Simulation summary

Th2S2SeH2 (R-3m, No. 166), 2D form, N = 3 layers by HSEsol (remark: doubtful: the result may have an error that comes from the set-up or the analysis) → mean electron effective mass 0.60 electron masses
Pt2Si (I4/mmm, No. 139), Hf on the Pt site (HfPt), sublattice concentration 1/16 by mBEEF → density of states within about 0.4 eV of the Fermi level 0.345 states/eV per atom
Mg7Sb (Fm-3m, No. 225), Li on the Mg site (LiMg) (next to 12 Mg), sublattice concentration 1/28 by SOGGA → density of states within about 0.4 eV of the Fermi level 0.407 states/eV per atom
In5P2As3 (F222, No. 22), Sn on the As site (SnAs) (site 2 of 2), sublattice concentration 1/9 by MACE-MPA-0 (machine-learned potential) → substitution energy 0.86 eV